First-principles data

r2SCAN run on monoclinic Ir1 La6 Ru2 (#12) finished: average partial charge on lanthanum by Bader partitioning = 0.89 e, average partial charge on ruthenium by Bader partitioning = -1.58 e, average partial charge on iridium by Bader partitioning = -2.15 e
r2SCAN run on Ag8In2Ga (C2/m) finished: shear modulus of elasticity = 19.7 GPa, elastic modulus = 55.2 GPa, negative ratio of transverse to axial strain = 0.40, density = 9.73 g/cc, incompressibility K = 90.5 GPa, universal anisotropy factor A_U = 4.3